DFT results

| Crystal | Symmetry | Case | Functional | Remark | Result | expt. |
|---|---|---|---|---|---|---|
| (110)-oriented zinc blende aluminum phosphide surface | - | 7.7 Å thin film | HSE06@PBE | - | calculated band gap 2.10 eV | bulk AlP (F-43m): band gap = 2.5 eV (0 K) |
| Hf2Zr3Pb | P-6m2 | neutral Pb vacancy defect (VPb), periodic cell with 24 atoms | DFT-PBEsol | - | mean outward shift of the defect site's first shell of neighbours -0.010 Å; largest shift of a host atom 0.464 Å | - |
| IrCuAl3 | P3m1 | (11-20) surface, 4.2 Å film | DFT-PBE | - | work function 4.59 eV | - |
| MgZn4O5 | Imm2 | - | r2SCAN+D3(BJ)-ATM | doubtful | hole mass (harmonic mean over directions) 0.712 m_e | - |
| 2H-niobium disulfide | - | 2D sheet, thickness of 4 layers | optB88-vdW | - | density of states within about 0.2 eV of the Fermi level 0.913 states/eV per atom | - |
| PbCdTe2 | P1 | neutral Cd-on-Te antisite (site 1 of 6), 24-atom cell | DFT-PBEsol | - | mean outward shift of the defect site's first shell of neighbours -0.006 Å; largest shift of a host atom 0.245 Å | - |
| (0001)-oriented corundum vanadium sesquioxide surface | - | 4.7 Å thin film | DFT-PBEsol | - | density of states within about 0.2 eV of the Fermi level 0.733 states/eV per atom; spin polarisation near the Fermi level 63.04 % | - |
| AgGaBr4 | C2/m | 2D sheet, thickness of 2 layers | PBE+D3(BJ) | - | cleavage energy 0.24 J/m2 | - |